First-principles data

Within DFT (PBEsol), Rb₂KIrBr₆ (Fm3̄m, cubic) is found to have a cell volume per atom of 33.3 A^3/atom.
Within DFT (PBEsol), LiBa₂RuO₆ (Fm3̄m, cubic) (remark: without LO-TO splitting) is found to have a maximum zone-center phonon frequency (no LO-TO splitting) of 714 cm^-1.
Within r2SCAN meta-GGA, NiIn2 (Fm-3m) is found to have a cell volume per atom of 19.5 A^3/atom.
Within evGW0@PBEsol, PbTi₂O₅ (Pmmn, orthorhombic) is found to have a calculated band gap of 5.03 eV.
TaZrWMo (P4mm, tetragonal) was studied in PET-OMat-S (machine-learned potential), where its bulk modulus equals 180 GPa.
sulfurous anhydride (P4₂/mbc, tetragonal) was studied in r2SCAN+D3(BJ), where its lowest q = 0 optical phonon frequency ν_opt (minus sign if imaginary) equals -38.26 cm^-1.
Within r2SCAN meta-GGA, SrInF₆ (Fm3̄m, cubic) (using the CaInF₆ cell parameters) (remark: without LO-TO splitting) is found to have a maximum zone-center phonon frequency (no LO-TO splitting) of 577 cm^-1.
Within HSE06 hybrid DFT, ordered Cd₀.₈Hg₀.₂S (R3m, rhombohedral) (at 8 gigapascals) is found to have a calculated Eg (direct) of 1.725 eV.
NiCuAl (Imm2) was studied in optB86b-vdW, where its cell volume per atom equals 12.0 A^3/atom.
Within HSE06 hybrid DFT, Cs₂IrClBr₅ (I4mm, tetragonal) is found to have a highest spin magnetic moment among all atomic sites of 0.667 μ_B.
Within HSE06 hybrid DFT, PtCu₂Al₂ (Cm, monoclinic) is found to have a calculated band gap of 0.00 eV.
ScCdAlO₄ (R3m, rhombohedral) (using the ScZnAlO₄ cell parameters) was studied in r2SCAN meta-GGA, where its mean distance to the closest neighbouring atom equals 1.899 Å and its mean distance d_avg of the 4 nearest atoms from the Cd site equals 2.082 Å.
BaSrSb (P4/nmm) was studied in r2SCAN meta-GGA (remark: without LO-TO splitting), where its maximum zone-center phonon frequency (no LO-TO splitting) equals 134 cm^-1.
BaLaNi₂P₂ (P3̄m1, trigonal) was studied in DFT (PBEsol), where its cell volume per atom equals 19.9 A^3/atom.
calcite calcium carbonate (R3̄c, rhombohedral) (under biaxial strain of +2.25% in the (101̄0) plane, other dimensions fixed) was studied in HSE06 hybrid DFT, where its calculated Eg (direct) equals 7.197 eV.
Within DFT (PBEsol), Hf₂ZrGa₃ (Cmmm, orthorhombic) (under biaxial strain of +2.25% in the (001) plane, other dimensions fixed) (remark: without LO-TO splitting) is found to have a maximum zone-center phonon frequency (no LO-TO splitting) of 206 cm^-1.